Simulation summary

## gas-phase reaction BF2Cl → BFCl + F
PBE0-D3(BJ) results
remark: not checked against measurements
ΔH_diss(298 K) of the bond: 683.4 kJ mol⁻¹
reaction entropy change at 298 K, 1 bar: 147 J/(mol K)

## gas-phase reaction La(NEtMe)3 → La(NEtMe)2 + NEtMe
PBE0-D3(BJ) results
remark: not checked against measurements
ΔH_diss(298 K) of the bond: 319.1 kJ mol⁻¹
reaction entropy change at 298 K, 1 bar: 200 J/(mol K)

## the gas-phase reaction RuBr4 → RuBr3 + Br
PBE0-D3(BJ) results
remark: not checked against measurements
ΔH_diss(298 K) of the bond: 197.3 kJ mol⁻¹
reaction entropy change at 298 K, 1 bar: 161 J/(mol K)

## gas-phase reaction NbOF3 → NbOF2 + F
CCSD(T)//PBE0-D3(BJ) results
remark: not checked against measurements
ΔH_diss(298 K) of the bond: 598.4 kJ mol⁻¹

## gas-phase reaction SrCp2 → SrCp + Cp
CCSD(T)//PBE0-D3(BJ) results
remark: not checked against measurements
ΔH_diss(298 K) of the bond: 377.9 kJ mol⁻¹

## gas-phase reaction Mg(EtCp)2 → Mg(EtCp) + EtCp
ωB97M(2)//PBE0-D3(BJ) results
remark: not checked against measurements
ΔH_diss(298 K) of the bond: 326.7 kJ mol⁻¹

## gas-phase reaction SiMe2(NMe2)2 → SiMe(NMe2)2 + Me
PBE0-D3(BJ) results
ΔH_diss(298 K) of the bond: 369.9 kJ mol⁻¹
reaction entropy change at 298 K, 1 bar: 173 J/(mol K)

## gas-phase reaction HfCl2(OiPr)2 → HfCl2(OiPr) + OiPr
r2SCAN-D4//PBE0-D3(BJ) results
remark: not checked against measurements
ΔH_diss(298 K) of the bond: 492.0 kJ mol⁻¹

## gas-phase reaction LaCp2Et → LaCp2 + Et
ωB97M(2)//PBE0-D3(BJ) results
remark: not checked against measurements
ΔH_diss(298 K) of the bond: 256.5 kJ mol⁻¹

## gas-phase reaction InMe2(OiPr) → InMe2 + OiPr
ωB97M-V//PBE0-D3(BJ) results
remark: not checked against measurements
ΔH_diss(298 K) of the bond: 338.1 kJ mol⁻¹
Gibbs free energy of reaction at 298 K and 1 bar: 286 kJ mol⁻¹
Gibbs free energy of reaction at 500 K and 1 bar: 247 kJ mol⁻¹
Gibbs free energy of reaction at 700 K and 1 bar: 209 kJ mol⁻¹

## gas-phase reaction Ta(NEt)Br3 → Ta(NEt)Br2 + Br
ωB97M-V//PBE0-D3(BJ) results
ΔH_diss(298 K) of the bond: 393.1 kJ mol⁻¹
Gibbs free energy of reaction at 298 K and 1 bar: 349 kJ mol⁻¹
Gibbs free energy of reaction at 500 K and 1 bar: 318 kJ mol⁻¹
Gibbs free energy of reaction at 700 K and 1 bar: 287 kJ mol⁻¹

## gas-phase reaction WCl5(OEt) → WCl5 + OEt
CCSD(T)//PBE0-D3(BJ) results
remark: not checked against measurements; spin-orbit coupling is treated only roughly
ΔH_diss(298 K) of the bond: 282.3 kJ mol⁻¹

## gas-phase reaction B(allyl)Me2 → BMe2 + allyl
ωB97M(2)//PBE0-D3(BJ) results
remark: not checked against measurements
ΔH_diss(298 K) of the bond: 371.3 kJ mol⁻¹

## gas-phase reaction AlCl2(StBu) → AlCl2 + StBu
PBE0-D3(BJ) results
remark: not checked against measurements
ΔH_diss(298 K) of the bond: 361.1 kJ mol⁻¹
reaction entropy change at 298 K, 1 bar: 182 J/(mol K)

## gas-phase reaction W(NtBu)2Me2 → W(NtBu)2Me + Me
ωB97M-V//PBE0-D3(BJ) results
ΔH_diss(298 K) of the bond: 329.4 kJ mol⁻¹
Gibbs free energy of reaction at 298 K and 1 bar: 279 kJ mol⁻¹
Gibbs free energy of reaction at 500 K and 1 bar: 244 kJ mol⁻¹
Gibbs free energy of reaction at 700 K and 1 bar: 211 kJ mol⁻¹

## gas-phase reaction Si(NH2)4 → Si(NH2)3 + NH2
r2SCAN-D4//PBE0-D3(BJ) results
remark: not checked against measurements
ΔH_diss(298 K) of the bond: 445.2 kJ mol⁻¹

## gas-phase reaction InMe2I → InMeI + Me
r2SCAN-D4//PBE0-D3(BJ) results
remark: not checked against measurements
ΔH_diss(298 K) of the bond: 229.4 kJ mol⁻¹

## gas-phase reaction Ti(GeH3)(NMe2)3 → Ti(NMe2)3 + GeH3
ωB97M-V//PBE0-D3(BJ) results
remark: not checked against measurements; unsure, as CCSD(T) disagrees
ΔH_diss(298 K) of the bond: 228.5 kJ mol⁻¹
Gibbs free energy of reaction at 298 K and 1 bar: 178 kJ mol⁻¹
Gibbs free energy of reaction at 500 K and 1 bar: 143 kJ mol⁻¹
Gibbs free energy of reaction at 700 K and 1 bar: 109 kJ mol⁻¹

## gas-phase reaction RuCpI(CO)2 → RuCp(CO)2 + I
r2SCAN-D4//PBE0-D3(BJ) results
remark: not checked against measurements
ΔH_diss(298 K) of the bond: 232.3 kJ mol⁻¹

## gas-phase reaction NbI → Nb + I
PBE0-D3(BJ) results
remark: not checked against measurements; spin-orbit coupling is treated only roughly
ΔH_diss(298 K) of the bond: 298.1 kJ mol⁻¹
reaction entropy change at 298 K, 1 bar: 90 J/(mol K)

## gas-phase reaction SnCl2(C2H4) → SnCl2 + C2H4
CCSD(T)//PBE0-D3(BJ) results
remark: not checked against measurements; a ligand is only loosely held
ΔH_diss(298 K) of the bond: 28.5 kJ mol⁻¹

## gas-phase reaction Ti(nBu)Cl3 → TiCl3 + nBu
ωB97M-V//PBE0-D3(BJ) results
remark: unsure, as CCSD(T) disagrees
ΔH_diss(298 K) of the bond: 197.0 kJ mol⁻¹
Gibbs free energy of reaction at 298 K and 1 bar: 141 kJ mol⁻¹
Gibbs free energy of reaction at 500 K and 1 bar: 102 kJ mol⁻¹
Gibbs free energy of reaction at 700 K and 1 bar: 62 kJ mol⁻¹

## the gas-phase reaction Mg(Me-amd)2 → Mg(Me-amd) + Me-amd, Me-amd: N,N'-dimethylacetamidinato
ωB97M-V//PBE0-D3(BJ) results
remark: not checked against measurements
ΔH_diss(298 K) of the bond: 436.7 kJ mol⁻¹
Gibbs free energy of reaction at 298 K and 1 bar: 379 kJ mol⁻¹
Gibbs free energy of reaction at 500 K and 1 bar: 337 kJ mol⁻¹
Gibbs free energy of reaction at 700 K and 1 bar: 296 kJ mol⁻¹

## gas-phase reaction GeMe3(CH2Ph) → GeMe3 + CH2Ph
ωB97M(2)//PBE0-D3(BJ) results
ΔH_diss(298 K) of the bond: 298.2 kJ mol⁻¹